Simulation summary

Compound; Symmetry; System; Method; Remark; Migration volume (along a) [Å³]; Vineyard attempt frequency (along a) [THz]; Magnitude of the saddle's imaginary frequency (along a) [THz]
NiSi; Pnma, orthorhombic; V_Ni-V_Si divacancy; r2SCAN; "not checked against measurements; the path runs obliquely to this direction"; 1.0; 14; 2.5